First-principles data

With RPBE//r²SCAN+rVV10, we obtain for the reaction Al(CH3)3(g) → Al(CH3)2* + CH3* (dissociative adsorption) at two atoms of one trimer (bare As and bare As) on clean GaAs(111)B-(2×2) surface (A = 1.66 nm² per surface cell) (remark: r2SCAN+rVV10 missed its lab check on barriers) a forward reaction barrier from the adsorbed state of 1.63 eV, a ΔE_TS with reactants at infinite separation as reference of 1.82 eV, a backward reaction barrier of 1.64 eV and an overall barrier height, largest energy difference between any state and a later, higher one of 1.82 eV.
Calculations on the reaction hexyne → C6H10(CH3)* (in which the surface's Si-C bond parts, with what it took from the surface in brackets; hexyne = 3-hexyne) on methylated amorphous SiO2 (a model of SiOCH), with 2.8 Si-CH3 and 1.4 OH per nm² (1.45 nm² cell) with optB88-vdW//r²SCAN+rVV10 (remark: r2SCAN+rVV10 missed its lab check on barriers; one patch of a glass that a learned potential made; the slab may have a lower form) yield a transition-state energy relative to the adsorbed state of 3.70 eV and a ΔE‡ relative to the separated reactants of 2.75 eV.
Calculations on the etch step (*Ge)2(*GeBr)GeBr + HBr(g) → (*Ge)2GeBr2 + *GeHBr (HBr breaking the Ge-Ge dimer bond) on germanium (100) surface in the 2×1 reconstruction with one bromine atom at each end of every dimer (simulation cell of 1.28 nm²) with HSE06-D3(BJ)//r²SCAN+rVV10 (remark: r2SCAN+rVV10 missed its lab check on barriers) yield a ΔE‡ relative to the adsorbed reactants of 1.88 eV, a saddle-point energy relative to the separated-reactant asymptote of 1.65 eV, a ΔE‡_rev of 1.30 eV and a ΔE‡_overall (maximum of E_j − E_i with state j after state i) of 1.88 eV.
Calculations on the reaction O-H* + MoO2Cl2 → O-MoO2Cl* + HCl on monoclinic HfO2(-111) hydroxylated to 2.3 OH/nm² at terminal sites and 2.3 OH/nm² at bridging sites (A = 1.31 nm² per cell) with HSE06-D3(BJ)//r²SCAN+rVV10 (remark: r2SCAN+rVV10 missed its lab check on barriers; a lower path may exist) yield a transition-state energy relative to the adsorbed state of 0.45 eV and a ΔE‡ relative to the separated reactants of -1.99 eV.
With optB88-vdW//r²SCAN+rVV10, we obtain for the reaction Si-H* + HfCp(NMe2)3 → Si-Hf(C5H5)(NMe2)2* + HNMe2 (HfCp(NMe2)3 = (cyclopentadienyl)tris(dimethylamido)hafnium) on H/Si(100)-(2×1) at one H per dimer atom (A = 1.18 nm² per cell) (remark: r2SCAN+rVV10 missed its lab check on barriers) a transition-state energy relative to the adsorbed state of 0.65 eV and a ΔE‡ relative to the separated reactants of -0.22 eV.
With HSE06-D3(BJ)//r²SCAN+rVV10 with a CCSD(T) cluster correction, we obtain for the etch step (*N)SiF3 + H2O(g) → *NH + SiF3(OH)(g) (H2O breaking the last Si-N back bond; once the site has reacted with 2 HF; the site also has a dative bond to *NH2) on amorphous Si3N4 functionalized with NH2 (4.3/nm²) and NH (4.3/nm²) (pentacoordinate Si, starting bonds 1.61/1.61/1.63 Å to F and 1.73/2.15 Å to N, dissociation of the 1.73 Å bond, 1.16 nm² per cell) (remark: r2SCAN+rVV10 missed its lab check on barriers; its edge-sharing tetrahedra may be unusually reactive; one patch of a glass that a learned potential made; one site of one small amorphous model; the surface is metastable, as it has a lower form) a ΔE‡ relative to the adsorbed reactants of 1.33 eV, a saddle-point energy relative to the separated-reactant asymptote of 0.94 eV and a backward barrier from the surface-bound products of 1.74 eV.
Calculations on the reaction H(g) + H* → H2(g) (abstraction by a radical) at a surface N adatom on H-terminated InN(0001)-(2×2) with N adatoms (A = 1.30 nm² per surface cell) with rev-vdW-DF2//r²SCAN+rVV10 (remark: r2SCAN+rVV10 missed its lab check on barriers) yield a forward reaction barrier from the adsorbed state of 0.09 eV, a ΔE_TS with reactants at infinite separation as reference of 0.02 eV, a backward barrier from the adsorbed products of 0.11 eV and an overall energy barrier including desorption (largest rise from any state to a later one) of 0.09 eV.
Calculations on the reaction SiMe2(C2H4CF3)(NMe2) → C7H15F3NSi* + H* (by C-H scission; SiMe2(C2H4CF3)(NMe2) = (dimethylamino)dimethyl(3,3,3-trifluoropropyl)silane) on bare tungsten(110) (A = 1.13 nm² per cell) with RPBE//r²SCAN+rVV10 (remark: r2SCAN+rVV10 missed its lab check on barriers) yield a transition-state energy relative to the adsorbed state of 0.54 eV and a ΔE‡ relative to the separated reactants of 1.28 eV.
Calculations on the reaction OH* + BuSH → SBu* + H2O (BuSH = butanethiol) on O-terminated TiN(111) with 1 ML O on the sites of the next N layer and H on 1/3 of the O atoms (A = 0.93 nm² per cell) with optB88-vdW//r²SCAN+rVV10 (remark: r2SCAN+rVV10 missed its lab check on barriers) yield a transition-state energy relative to the adsorbed state of 2.94 eV and a ΔE‡ relative to the separated reactants of 1.97 eV.
With optB88-vdW//r²SCAN+rVV10, we obtain for the reaction SiMe2(NMe2)2 → SiMe2(NMe2)* + NMe2* (with further changes of bonds; SiMe2(NMe2)2 = bis(dimethylamino)dimethylsilane) on clean (001) surface of C54-type TiSi2 (A = 1.57 nm² per cell) (remark: r2SCAN+rVV10 missed its lab check on barriers; a lower path may exist; other bonds change too; the slab has a lower form) a transition-state energy relative to the adsorbed state of 0.42 eV and a ΔE‡ relative to the separated reactants of -0.90 eV.
With RPBE//r²SCAN+rVV10, we obtain for the reaction SiCl2(g) + H* → SiHCl2* (insertion in a surface bond) at a surface Si atom on H-covered Si(001)-2×1, with one Ge atom just under the site (2.36 nm² cell) (remark: not checked against measurements) a forward reaction barrier from the adsorbed state of 0.44 eV, a ΔE_TS with reactants at infinite separation as reference of 0.72 eV, a backward reaction barrier of 1.90 eV and an overall barrier height, largest energy difference between any state and a later, higher one of 0.72 eV.
With HSE06-D3(BJ)//r²SCAN+rVV10 with a ωB97M-V cluster correction, we obtain for the reaction SiH2Cl2(g) → SiH2Cl* + Cl* (dissociative adsorption) at the two atoms of one dimer (bare Si and bare Si) on Si(001) 2×1 surface, H-terminated away from the reaction site, with one Ga atom in the nearest top-layer site of the same kind not bonded to the reaction site (no Ga–H bond, A = 2.36 nm²) (remark: r2SCAN+rVV10 missed its lab check on barriers) a forward reaction barrier from the adsorbed state of 0.15 eV, a ΔE_TS with reactants at infinite separation as reference of -0.46 eV, a backward reaction barrier of 2.05 eV and an overall barrier height, largest energy difference between any state and a later, higher one of 0.15 eV.